DFT results

Formula & Symmetry & Case & Theory & Remark & Energy of formation [eV per atom] & lab value \\
\hline
orthorhombic Pt₂GeSi & Pmc2₁ & - & GGA-PBEsol & - & -0.61 & - \\
6H-BaTiO₃ & - & - & r²SCAN & - & -3.40 & BaTiO3 (P4mm): formation enthalpy -1659.8 kJ/mol, or -3.4405 eV/atom (298 K) \\
monoclinic NaLiTaNbO₆ & C2 & - & GGA-PBE & - & -2.60 & - \\
NbWS4 & Pm & sheet, 1 layer & PET-OMat-S (machine-learned potential) & doubtful: it includes the strain energy of another functional's geometry & -0.94 & - \\